Computed values

La5Rh2Sb in I4/mcm
functional: DFT (r2SCAN)
total DOS at the Fermi energy calculated with SOC: 0.71 per eV per atom

IrSn2 in Cmce
functional: DFT (r2SCAN)
total DOS at the Fermi energy calculated with SOC: 0.29 per eV per atom

Ta2WAu in Cmmm
functional: DFT (r2SCAN)
total DOS at the Fermi energy calculated with SOC: 0.51 per eV per atom

Ti3BiH in Pm-3m
functional: DFT (r2SCAN)
total DOS at the Fermi energy calculated with SOC: 0.62 per eV per atom

CaLaPt2 in Amm2
functional: DFT (r2SCAN)
total DOS at the Fermi energy calculated with SOC: 0.52 per eV per atom
cohesive energy Ec including the spin-orbit interaction: 5.15 eV per atom

NiPd14Pt in Amm2
functional: DFT (r2SCAN)
total DOS at the Fermi energy calculated with SOC: 1.24 per eV per atom

Na3AmTa4O12 in Amm2
functional: DFT (r2SCAN)
total DOS at the Fermi energy calculated with SOC: 0.25 per eV per atom

Tl2U2HfTe6 in C2/m
functional: r²SCAN+rVV10
total DOS at the Fermi energy calculated with SOC: 0.12 per eV per atom

Cu5AuZn2 in Pbam
functional: DFT (r2SCAN)
total DOS at the Fermi energy calculated with SOC: 0.26 per eV per atom

Pd12Bi3Sb in P4/mmm
functional: DFT (r2SCAN)
total DOS at the Fermi energy calculated with SOC: 0.81 per eV per atom

Mg12IrIn6 in R-3
functional: DFT (r2SCAN)
total DOS at the Fermi energy calculated with SOC: 0.32 per eV per atom

CuAuZn2 in P4/mmm
functional: DFT (r2SCAN)
total DOS at the Fermi energy calculated with SOC: 0.25 per eV per atom

Y2Pd5Pt in Pbam
functional: DFT (r2SCAN)
total DOS at the Fermi energy calculated with SOC: 0.50 per eV per atom

Ir2CoGa in Fm-3m
functional: DFT (r2SCAN)
total DOS at the Fermi energy calculated with SOC: 0.92 per eV per atom

SrLaI4 in C2/c
functional: r²SCAN+rVV10
total DOS at the Fermi energy calculated with SOC: 0.002 per eV per atom

AuSn4P2 in C2/m
functional: r²SCAN+rVV10
total DOS at the Fermi energy calculated with SOC: 0.28 per eV per atom

Y8SiTe3Se3 in R-3m
functional: r²SCAN+rVV10
total DOS at the Fermi energy calculated with SOC: 0.46 per eV per atom

Hf3ZrCo in Cmmm
functional: DFT (r2SCAN)
total DOS at the Fermi energy calculated with SOC: 1.01 per eV per atom
cohesive energy Ec including the spin-orbit interaction: 5.76 eV per atom

Ti2TaAuC in P4/mmm
functional: DFT (r2SCAN)
total DOS at the Fermi energy calculated with SOC: 0.76 per eV per atom

YAgAuZn in F-43m
functional: DFT (r2SCAN)
total DOS at the Fermi energy calculated with SOC: 0.51 per eV per atom

Y2AuSn in Amm2
functional: DFT (r2SCAN)
total DOS at the Fermi energy calculated with SOC: 0.36 per eV per atom

Sr2Au4GaSn3 in P-4m2
functional: DFT (r2SCAN)
total DOS at the Fermi energy calculated with SOC: 0.38 per eV per atom

YFeSn3 in Amm2
functional: DFT (r2SCAN)
total DOS at the Fermi energy calculated with SOC: 0.42 per eV per atom

La6IrPt2N in P2_1/c
functional: DFT (r2SCAN)
total DOS at the Fermi energy calculated with SOC: 0.79 per eV per atom
cohesive energy Ec including the spin-orbit interaction: 5.44 eV per atom

Ca4Au5Si3 in Cm
functional: DFT (r2SCAN)
total DOS at the Fermi energy calculated with SOC: 0.36 per eV per atom

ScHfFeCo in F-43m
functional: DFT (r2SCAN)
total DOS at the Fermi energy calculated with SOC: 0.29 per eV per atom
cohesive energy Ec including the spin-orbit interaction: 5.01 eV per atom

TlAgMn2Br8 in P-3
functional: r²SCAN+U+rVV10
total DOS at the Fermi energy calculated with SOC: 0.21 per eV per atom

La2SbSe5 in Pbam
functional: r²SCAN+rVV10
total DOS at the Fermi energy calculated with SOC: 0.28 per eV per atom

Pt12AgIn3 in P4/mmm
functional: DFT (r2SCAN)
total DOS at the Fermi energy calculated with SOC: 0.84 per eV per atom

MoNi12Sn3 in P4/mmm
functional: DFT (r2SCAN)
total DOS at the Fermi energy calculated with SOC: 0.60 per eV per atom

Hf4AlC2S in P-6m2
functional: DFT (r2SCAN)
total DOS at the Fermi energy calculated with SOC: 0.20 per eV per atom
cohesive energy Ec including the spin-orbit interaction: 6.86 eV per atom

SrIrZnSn2 in P4/nmm
functional: DFT (r2SCAN)
total DOS at the Fermi energy calculated with SOC: 0.41 per eV per atom